DFT results

crystal & method & remark & result & observed \\
\hline
YSb/InAs(001) & r2SCAN with HSE06 band edges & this method failed a lab check: a barrier's change between two contacts on one III–V crystal; this method failed a lab check: a barrier's change between two nitrides or other such compounds on Si or Ge & Schottky barrier height for electrons -0.49 eV; Schottky barrier height for holes 0.74 eV & - \\
P-3m1 Sb2Te(0001) on P21/c SrNb2O6(011) & r2SCAN+rVV10 with HSE06 band edges & this method failed a lab check: a barrier's change between two metals on one substrate & Schottky barrier height for electrons 1.52 eV; Schottky barrier height for holes 2.99 eV & - \\
cubic Ti2C(111) contact on hexagonal perovskite Ba5Nb4O15(0001) & r2SCAN+rVV10 with HSE06 band edges & this method failed a lab check: a barrier's change between two metals on one substrate & Schottky barrier height for electrons 0.48 eV; Schottky barrier height for holes 3.62 eV & - \\
cubic CoSi(100) contact on zircon-type GdVO4(110) & r2SCAN+rVV10 with HSE06 band edges & this method failed a lab check: a barrier's change between two metals on one substrate; 4f levels left out & Schottky barrier height for electrons 0.46 eV; Schottky barrier height for holes 4.00 eV & - \\
ML TiS3 on a RhTe2 electrode & r2SCAN+rVV10 with HSE06 band edges & this method failed a lab check: a barrier's change between two contacts, against spectra & Schottky barrier height for electrons 0.507 eV; Schottky barrier height for holes 0.608 eV & - \\
YOF(0001) with an Ag(001) overlayer & r2SCAN+rVV10 with HSE06 band edges & - & Schottky barrier height for electrons 2.90 eV & - \\
MgO(110) with a W(110) overlayer & r2SCAN+rVV10 with HSE06 band edges & - & Schottky barrier height for electrons 2.45 eV & - \\
Ti5Si3 on F-terminated diamond(001) & r2SCAN with HSE06 band edges & this method failed its lab check & Schottky barrier height for electrons 0.62 eV; Schottky barrier height for holes 4.68 eV & - \\
NiSi on Si(110), with segregated Te & r2SCAN with HSE06 band edges & this method failed its lab check & Schottky barrier height for electrons 0.33 eV; Schottky barrier height for holes 0.79 eV & - \\
LiNbO3(11−20) with an Au(111) overlayer & r2SCAN+rVV10 with HSE06 band edges & - & Schottky barrier height for electrons 1.40 eV & - \\
GaAs with an a-Si0.8Be0.2O1.8 overlayer & r2SCAN with hybrid band edges & a learned potential made the glass; this method failed its lab check & conduction band offset (CBO, barrier for electrons) 4.207 eV; valence band offset (VBO, barrier for holes) 3.854 eV & - \\
K on GaAs(001) & r2SCAN with HSE06 band edges & this method failed a lab check: a barrier's change between two contacts on one III–V crystal; this method failed a lab check: a barrier's change between two nitrides or other such compounds on Si or Ge & Schottky barrier height for electrons 0.69 eV; Schottky barrier height for holes 0.53 eV & - \\
fcc Rh(100) contact on trigonal HfSe2(0001) & r2SCAN+rVV10 with HSE06 band edges & this method failed a lab check: a barrier's change between two metals on one substrate & Schottky barrier height for electrons 0.20 eV; Schottky barrier height for holes 0.80 eV & - \\
VPt3/β-Ga2O3(100) & r2SCAN with HSE06 band edges & this method failed its lab check & Schottky barrier height for electrons 0.83 eV; Schottky barrier height for holes 3.36 eV & - \\
YZn/c-BN(110) & r2SCAN with HSE06 band edges & this method failed its lab check & Schottky barrier height for electrons 2.86 eV; Schottky barrier height for holes 2.92 eV & - \\
NbPd3 on β-Ga2O3(010) & r2SCAN with HSE06 band edges & this method failed its lab check & Schottky barrier height for electrons 0.32 eV; Schottky barrier height for holes 3.87 eV & - \\
Pd3P/InAlAs2(001) & r2SCAN with HSE06 band edges & this method failed its lab check & Schottky barrier height for electrons 0.55 eV; Schottky barrier height for holes 0.81 eV & - \\
Pd5B2/ZnO(10-10) & r2SCAN with HSE06 band edges & this method failed its lab check & Schottky barrier height for electrons 0.00 eV; Schottky barrier height for holes 2.50 eV & - \\
CoSi/Si(111), with interfacial O & r2SCAN with HSE06 band edges & this method failed its lab check & Schottky barrier height for electrons 0.59 eV; Schottky barrier height for holes 0.53 eV & - \\
fcc Au(100) contact on defect chalcopyrite ZnAl2Te4(100) & r2SCAN+rVV10 with HSE06 band edges & this method failed a lab check: a barrier's change between two metals on one substrate & Schottky barrier height for electrons 1.20 eV; Schottky barrier height for holes 0.99 eV & - \\
amorphous Ti0.8Ga0.2O1.9 on GaN & r2SCAN with hybrid band edges & a learned potential made the glass; this method failed a lab check: barrier for electrons & conduction band offset (CBO, barrier for electrons) 0.649 eV & - \\
cubic LaSn3(111) contact on chalcopyrite MgGeP2(100) & r2SCAN+rVV10 with HSE06 band edges & this method failed a lab check: a barrier's change between two metals on one substrate & Schottky barrier height for electrons 0.82 eV; Schottky barrier height for holes 1.26 eV & - \\
cubic TiN(100) contact on monoclinic Ga2O3(100) & r2SCAN+rVV10 with HSE06 band edges & this method failed a lab check: a barrier's change between two metals on one substrate & Schottky barrier height for electrons -0.08 eV; Schottky barrier height for holes 4.24 eV & TiN on Ga2O3 (β): Schottky barrier for electrons = 0.98 eV (3e+17 carriers per cm³, n-type, TiN by ALD at 350 C, ideality factor 1.09, I-V) \\
LaNi3/GaSb(001) & r2SCAN with HSE06 band edges & this method failed its lab check & Schottky barrier height for electrons -0.07 eV; Schottky barrier height for holes 0.60 eV & - \\